We ran r2SCAN meta-GGA on monoclinic Hg₂AlIn₇Sb₈Te₂ (Pm) and found that its ΔE_mix vs. R3m HgIn₄Sb₄Te and R3m HgAl₄Sb₄Te is 4.776 meV per atom.